DFT results

The (100) facet of Al5Ni2Ti (I4/mmm) (5.9 Å film) was studied in HSE12s, where its E_vac − E_F equals 4.56 eV. Within vdW-DF3-opt2, the (11-20) facet of BiGa4In (P6/mmm) (9.5 Å film) is found to have an E_vac − E_F of 4.20 eV. The (11-20) facet of NbCaB4 (P6/mmm) (6.2 Å film) was studied in DFT-LDA, where its E_vac − E_F equals 3.54 eV. Within HSE06 hybrid DFT, an isolated sheet of TiSbSe4 is found to have an E_vac − E_F of 5.62 eV.